DFT results

| Crystal | System | Theory | Remark | Result |
|---|---|---|---|---|
| interstitial N at the coincidence interface of Al3Sc(111) with N-terminated WC-type TaN(0001) | one impurity atom per 0.87 nm², near-coincidence match of 1:4 surface cells, in-plane rotation 0°, misfit accommodated by straining TaN -1.6% and -1.6% | DFT (r2SCAN) | not checked against measurements; an idealized interface, with no sites tried inside the TaN | segregation energy from an interstitial site in bulk Al3Sc (negative if bound) (most stable site) -0.34 eV |
| interstitial N at the Σ5 (310)[001] symmetric tilt grain boundary in L12 Al3Sc | one solute atom per 1.06 nm² | DFT (r2SCAN) | not checked against measurements | segregation energy from an interstitial site in bulk Al3Sc (negative if bound) (most stable site) -1.18 eV |
| interstitial O at the coincidence interface of Al3Sc(111) with N-terminated TiN(111) | most stable interstitial site, one solute atom per 0.87 nm², matched at 1:4 surface cells, rotated by 0°, TiN strained by -3.4% and -3.4% | DFT (r2SCAN) | not checked against measurements; an idealized interface, with no sites tried inside the TiN | segregation energy from an interstitial site in bulk Al3Sc (negative if bound) -1.07 eV |